Calculated properties

ZnAuPtSr (R3m) by hybrid DFT (HSE06) => heat of formation -0.7 eV/atom